{"compound": "beta-gallium oxide", "space_group": "C2/m", "system": "substitutional Be on the Ga site neighboring an O vacancy, charge +1, on the O site with 3 Ga at 1.84 to 1.94 Å and the Ga site with 4 O at 1.84 to 1.87 Å, atom: Be with 3 O at 1.56 to 1.58 Å, part of the defect", "method": "r²SCAN ΔSCF", "remark": "such values missed their lab check, which had only other elements", "Be 1s core-level shift with respect to Be_Ga in the -1 charge state [eV]": 0.81}